First-principles data

decomposition of surface-bound MoO2I2 to surface-bound MoOI2 and O on Mo(110) with 10.7 coadsorbed CO per nm², 1.12 nm² cell by r2SCAN+rVV10//rev-vdW-DF2 (remark: the same calculation in rev-vdW-DF2 missed its lab check on clean surfaces' barriers; the saddle has no imaginary mode on a rigid slab) → energy of the activated complex relative to the reactant in the gas phase -1.65 eV, ΔΔE_TS (covered − clean, each vs. gas phase) 4.90 eV
reaction Ru(dmpd)2* → Ru(CH3C(CH)CHC(CH2)CH3)(dmpd)* + H* on Ru(0001) precovered with 5.0 O per nm², 1.59 nm² cell, dmpd: 2,4-dimethylpentadienyl by rev-vdW-DF2 (remark: this method missed its lab check on clean surfaces' barriers; any barrier to entering the layer is left out) → energy of the activated complex relative to the reactant in the gas phase -0.99 eV
decomposition of surface-bound N2H4 to surface-bound NH2NH and H on Ir(211) with 9.1 coadsorbed NH per nm², 1.09 nm² cell by rev-vdW-DF2 (remark: this method missed its lab check on clean surfaces' barriers; the layer rearranges into a higher form than its reference, and a lower one may exist; any barrier to entering the layer is left out) → energy of the activated complex relative to the reactant in the gas phase 0.09 eV
the reaction HCOOH* → HCO* + OH* on Rh(111) precovered with 2.5 Me-amd per nm², 1.57 nm² cell, Me-amd: N,N'-dimethylacetamidinate by r2SCAN+rVV10//rev-vdW-DF2 (remark: the same calculation in rev-vdW-DF2 missed its lab check on clean surfaces' barriers; the barrier may be too high, as the path starts above the reactants' lowest state; any barrier to entering the layer is left out; the slab's lower magnetic state isn't used) → energy of the activated complex relative to the reactant in the gas phase -0.64 eV